Calculated properties

Q: What does HSE06 hybrid DFT give for interstitial O near the Al2O3/Al0.25Ga0.75N(0001) interface (3.8 Å from interface 1 into the amorphous Al2O3, Ga-polar (0001) Al0.25Ga0.75N/Al2O3, 2 Al + 1 O neighbours in charge state 0, 3 Al in charge state -2) (remark: one site in one model; a metastable level; this method missed its lab check; includes rebonding)?
A: The Franck–Condon (vertical) charge transition level, -1 → -2, above the Al0.25Ga0.75N valence band edge is 3.77 eV, the relaxation energy after the vertical transition from charge -1 to -2 is 2.38 eV and the ΔQ (-1/-2) is 8.1 amu^½ Å.

Task: estimate the r2SCAN+rVV10 result for a single F adatom on Ir(100) (remark: not checked against measurements).
Answer: adsorption energy referenced to the isolated gas-phase atom (negative if bound) -3.841 eV

Task: estimate the r2SCAN meta-GGA result for aluminum-site silver in Al7BN8 in Cm (ordered-alloy cell, site 4b, N coordination number 4, mean interatomic distance to these N atoms 1.90 Å) (remark: this charge state isn't settled).
Answer: closest silver–nitrogen distance, charge state +1 2.11 Å, off-centre displacement of the Ag atom at charge +1 0.09 Å, closest silver–nitrogen distance, charge state 0 2.11 Å and off-centre displacement of the Ag atom at charge 0 0.23 Å

Q: What does HSE06-D3(BJ)//r2SCAN+rVV10 with a ωB97M-V cluster correction give for the reaction NH2(g) + H* → NH3(g) (abstraction by a radical) at a surface C atom on H-terminated diamond(001)-(2×1) (1.01 nm² simulation cell) (remark: not checked against measurements)?
A: The reactant adsorption energy (negative if bound) is -0.12 eV, the energy change on going from the separated reactants to the separated products is -0.16 eV, the ΔE_rxn from the separated reactants to the adsorbed products, prior to desorption is -0.37 eV and the desorption energy of the gaseous product is 0.21 eV.

Q: What does r2SCAN meta-GGA give for interstitial Ca in rutile GeO2 in P42/mnm (in the lowest form on its migration path) (remark: a rival form or path lies close; not checked against measurements)?
A: The lowest eigenvalue of the elastic dipole tensor in charge state +2, with the Fermi level at the VBM (positive for lattice expansion) is 28.1 eV, the middle of the three eigenvalues of the elastic dipole P, charge state q = +2, Fermi level pinned at the VBM, P > 0 for expansion is 36.1 eV and the largest elastic dipole eigenvalue at charge +2, Fermi energy at the valence-band maximum (positive if the lattice expands) is 49.3 eV.

Task: estimate the LAK on r2SCAN geometries result for an O atom (bonded to 3 In; 3.81 Å from the defect) at an O vacancy holding one H (charge +1; as H on metal; the missing O was bonded to 4 In; nearest metals In at 2.1 Å, In at 2.2 Å, In at 2.6 Å, In at 2.6 Å and In at 3.7 Å) in amorphous InGaZnO_x (In/Ga/Zn molar ratio 3/1/1) (remark: such values missed their lab check; a learned potential made the glass).
Answer: NQCC C_Q for ¹⁷O 5.00 MHz

Q: What does PBE0-D3(BJ)/SMD//B3LYP-D4 give for aqueous-phase oxidation of the Si-Si bond of SiF3-Si(SiH3)2GeH3 (SiGe cluster model) by HO2⁻ (3 additional explicit water molecules, 1 M etchant, stepwise oxidation) (remark: this method missed its lab check; the change with temperature is unreliable)?
A: The log10 of the reaction rate per bond in 1/s from the Eyring equation at 80 °C with 1 M etchant is 6.8.

Task: estimate the PBEsol on r2SCAN geometries result for N on S's site at the intrinsic stacking fault on (111) in ZnS in F-43m (charge -1) (remark: not checked against measurements).
Answer: dopant segregation energy at the site closest to the fault plane, taken from the side of the polar fault with the lower dopant energy, negative values meaning segregation is favored 0.037 eV and minimum segregation energy over sites near the planar fault, for the side of the polar fault on which the defect has the lower energy, negative if bound to the fault 0.011 eV